Simulation summary

When chalcopyrite LiGaTe2 (I-42d) is calculated with DFT-LDA, the conduction-band effective mass is 0.47 m_0.